Task: estimate the B3LYP-D4/C-PCM result for the second transition state in the aqueous oxidation of the Si-Si bond of SiH(OSiH3)2-SiH3 (a cluster model of silicon's native oxide) by ClO⁻ (3 further explicit waters, etchant at 1 mol/L, multistep oxidation; at this point: Si-O forms, Si-Si breaks and O-Cl breaks).
Answer: interatomic distance r(Si-Si) for the bond to the departing group 2.425 Å and imaginary frequency magnitude 288 cm-1

Task: estimate the HSE06 result for the (Fe_Ga + Li_Ga) complex in wurtzite gallium mononitride (charge -1, spin 3, about Cs symmetry, nucleus: Ga with 4 N at 1.93 to 1.95 Å, 3.19 Å from the atom with the most spin, mean of 2 alike) (remark: a state with opposed spins is lower; not HSE06's ground state; the isotropic part lacks core polarization).
Answer: smallest-magnitude principal value of the ⁶⁹Ga hyperfine tensor -9.82 MHz, intermediate-magnitude principal value of the ⁶⁹Ga hyperfine tensor -11.4 MHz and principal value of A(⁶⁹Ga) with the greatest magnitude -12.2 MHz

Q: What does r2SCAN give for HfO₂:(La,H) in the polar Pca2₁ phase, 3.12% cation-site La and 1.56% anion-site H (stress-free, one SQS (Hf₃₁LaO₆₃H), homogeneous switching, polar layers become spacers and spacers become polar) (remark: not checked against measurements; another path to the same state is lower)?
A: The ferroelectric switching energy barrier is 65.0 meV per formula unit.

Q: What does RPBE//rev-vdW-DF2 give for the reaction Co(iPr-dad)2* → Co(iPr-dad)* + iPr-dad* on Co/Si-terminated CoSi(100) precovered with 0.6 iPr-dad per nm² (1.56 nm² cell, iPr-dad: 1,4-diisopropyl-1,4-diazabutadiene) (remark: close to its periodic image, so may depend on the cell's size; a lower path may have been missed; only an estimate, as no saddle converged; the reactant is unbound in this method, so this means little)?
A: The activation energy from the adsorbed reactant is 2.94 eV.